Crystal & Space group & System & Theory & Remark & Result & expt. \\
\hline
(100) MnFe$_2$Ni surface & I4/mmm & 6.9-Å-thick slab & DFT (r2SCAN) & - & magnetic moment per atom 2.51 μB/atom & - \\
(100) Pt$_2$GeSn surface & Pmmn & 4.0-Å-thick slab & r2SCAN+SOC & - & mean density of states in a window of roughly ±0.2 eV centred on E$_F$ 0.565 states/eV per atom & - \\
W2Sn2TeS7 & P1 & - & r2SCAN+rVV10 & - & mean atomic volume 22.1 Å^3/atom & - \\
RbAlS$_2$ & Ama2 & point defect Te$_{S}$ (5-fold site), 1/16 substitution & hybrid DFT (HSE06) & - & lattice parameter a 5.869 angstrom; cell parameter along the b axis 12.62 angstrom; lattice constant c 7.207 angstrom; average of the 2 shortest interatomic distances from the doping site 2.620 angstrom; volumetric strain based on volume per atom 2.661 % & - \\
TaNbN$_2$ & P3m1 & point defect Ti$_{Nb}$ (site 4 of 4), x_Ti = 25% & HLE17 & - & mean density of states in a window of roughly ±0.4 eV centred on E$_F$ 0.273 states/eV per atom & - \\
dihafnium silicide (Hf$_2$Si) & P$\bar{6}$2m & (10$\bar{1}$0) surface, 12.5-Å-thick slab & r2SCAN+SOC & - & mean density of states in a window of roughly ±0.2 eV centred on E$_F$ 0.670 states/eV per atom & - \\
Pd$_2$GeO$_6$ & C2/m & - & DFT (PBEsol) & doubtful: it includes the strain energy of another functional's geometry & E$_{form}$ -0.88 eV per atom & - \\
(101) Cs$_2$TeCl$_4$I$_2$ surface & I4/mmm & 18.8-Å-thick slab & DFT-LDA & doubtful: it includes the strain energy of another functional's geometry & surface energy σ 0.09 J/m2 & - \\
Fe$_2$Co$_3$Pt$_5$ & P4/mmm & - & DFT (PBEsol) & - & E$_{form}$ -0.12 eV per atom & - \\
Zr$_4$ZnGa & I422 & point defect Al$_{Ga}$, 1/4 substitution & hybrid DFT (HSE06) & - & mean density of states in a window of roughly ±0.4 eV centred on E$_F$ 0.660 states/eV per atom & - \\
TiTa$_2$Ge$_6$ & C222 & - & DFT (PBEsol) & - & wavenumber of the lowest-lying optical phonon at the Brillouin zone centre (negative if imaginary) 84.53 cm-1 & - \\
(11$\bar{2}$0) Ti$_2$CoNi$_2$Si$_4$ surface & P3m1 & 5.8-Å-thick slab & PBEsol+DMFT & - & largest long-lived d-shell local moment in the paramagnetic state 0.241 μ_B; largest instantaneous d-shell magnetic moment 1.638 μ_B; quasiparticle mass enhancement factor m*/m$_b$ 1.182 & - \\
BaNiSiGe & Pm & - & HSEsol & - & mean atomic volume 20.2 Å^3/atom & - \\
Sr$_2$AsAt & R$\bar{3}$m & - & PET-MAD-S 1.6 (machine-learned potential) & - & K$_0$ 25 GPa & - \\
Fe$_2$Mn & P$\bar{3}$m1 & - & PET-OMat-S (machine-learned potential) & - & K$_0$ 187 GPa & - \\
AcHgO$_6$I & P312 & point defect H$_{i}$ (q = 0), 27-atom simulation cell & TASK & - & net spin magnetic moment per cell 1 μ_B; maximum site-projected spin moment 0.168 μ_B & - \\
Si2N2O & Cmc21 & V substituting for Si, 1 in 16 & DFT (r2SCAN) & - & net spin magnetic moment per cell 1 μ_B; maximum site-projected spin moment 0.792 μ_B & - \\
(100) Hf$_2$MoSi$_2$ surface & P4/mbm & 9.9-Å-thick slab & DFT (PBEsol) & - & WF 4.15 eV & - \\
Hf$_2$RuRh & Fm$\bar{3}$m & point defect Pd$_{Rh}$, 1/8 substitution & DFT (r2SCAN) & - & ΔE$_{sub}$ 0.63 eV & - \\
(001) V$_3$B$_3$C surface & Cmcm & 5.9-Å-thick slab & DFT (PBEsol) & - & surface energy σ 3.87 J/m2 & - \\
(010) Ca$_2$N$_2$I surface & C2/c & 8.1-Å-thick slab & hybrid DFT (HSE06) & - & theoretical band gap E$_g$ 1.61 eV & - \\
Zr8C3N2 & C2/m & P substituting for C (site 2 of 2), 1 in 6 & DFT-LDA & doubtful: it includes the strain energy of another functional's geometry & ΔE$_{sub}$ 0.53 eV & - \\
(11$\bar{2}$0) HgGaSbTe surface & R3m & 8.9-Å-thick slab & DFT (r2SCAN) & - & average nearest-neighbor distance 2.664 angstrom; height difference between the highest and lowest nuclei in the film 7.386 angstrom; minimum distance between any two atoms 2.598 angstrom & - \\
stishovite (SiO2) & P42/mnm & (100) surface, 8.4 Å film & revTPSS & - & CBM depth below vacuum 3.66 eV & SiO2 (amorphous): electron affinity 0.9 eV (298 K) \\